Calculated properties

the gas-phase ion-pair formation e⁻ + Se(OH)(OtBu) → Se(OH)⁻ + OtBu⁺ (rearranged) + e⁻ was studied in PBE0-D3(BJ)//ωB97X-D3(BJ) (remark: not checked against measurements), where its 0 K thermochemical limit for the reaction equals 6.63 eV.
the reaction Cr(C2H4)(CO)5(g) + e⁻ → Cr(C2H4)(CO)4⁻(g) + CO⁺(g) + e⁻ was studied in B2GP-PLYP-D3(BJ)//ωB97X-D3(BJ) (remark: not checked against measurements; spin-contaminated), where its 0 K thermochemical limit for the reaction equals 14.45 eV.
the gas-phase dissociative electron attachment e⁻ + InMe(NMe3) → In(NMe3)⁻ (as loosely held pieces) + CH3 was studied in B2GP-PLYP-D3(BJ)//ωB97X-D3(BJ) (remark: not checked against measurements; another form is lower in this method), where its 0 K thermochemical limit for the reaction equals 2.32 eV.
the gas-phase dissociative ionization e⁻ + SeMePh → SePh + CH3⁺ + 2 e⁻ was studied in ωB97M-V//ωB97X-D3(BJ) (remark: not checked against measurements), where its 0 K thermochemical limit for the reaction equals 12.21 eV.
Within ωB97M-V//ωB97X-D3(BJ), the gas-phase dissociative ionization e⁻ + SeMe(NiPr2) → SeMe⁺ + NiPr2 + 2 e⁻ (remark: not checked against measurements) is found to have a 0 K thermochemical limit for the reaction of 10.78 eV.
the gas-phase dissociative ionization e⁻ + Hf(OMe)3(OSiMe3) → Hf(OMe)2(OSiMe3)⁺ (rearranged) + OCH3 + 2 e⁻ was studied in B2GP-PLYP-D3(BJ)//ωB97X-D3(BJ) (remark: not checked against measurements), where its 0 K thermochemical limit for the reaction equals 10.74 eV.
the gas-phase dissociative electron attachment e⁻ + SiH3(NsBu2) → SiH3⁻ + NsBu2 was studied in CCSD(T)//ωB97X-D3(BJ) (remark: not checked against measurements), where its 0 K thermochemical limit for the reaction equals 2.34 eV.
Within r2SCAN-D4//ωB97X-D3(BJ), the gas-phase ion-pair formation e⁻ + Co(CO)(NO)(thf) → Co(CO)(thf)⁺ + NO⁻ + e⁻ (thf: tetrahydrofuran) (remark: not checked against measurements) is found to have a 0 K thermochemical limit for the reaction of 8.03 eV.
Within B2GP-PLYP-D3(BJ)//ωB97X-D3(BJ), the gas-phase dissociative ionization e⁻ + Cu(OH)(iPr-amd) → Cu(iPr-amd) + OH⁺ + 2 e⁻ (iPr-amd: N,N'-diisopropylacetamidinato) (remark: not checked against measurements; the double hybrid and the other functionals disagree) is found to have a 0 K thermochemical limit for the reaction of 15.54 eV.
the gas-phase dissociative electron attachment e⁻ + GaCl2(NEtMe) → GaCl2 + NEtMe⁻ was studied in CCSD(T)//ωB97X-D3(BJ) (remark: not checked against measurements), where its 0 K thermochemical limit for the reaction equals 2.70 eV.
the gas-phase dissociative electron attachment e⁻ + Hf(NMe2)3(NSi2H6) → Hf(NMe2)2(NSi2H6) + NMe2⁻ was studied in PBE0-D3(BJ)//ωB97X-D3(BJ) (remark: not checked against measurements), where its 0 K thermochemical limit for the reaction equals 3.59 eV.
the gas-phase dissociative electron attachment e⁻ + SbH2(OtBu) → SbH2 + OtBu⁻ was studied in B2GP-PLYP-D3(BJ)//ωB97X-D3(BJ) (remark: not checked against measurements), where its 0 K thermochemical limit for the reaction equals 0.96 eV.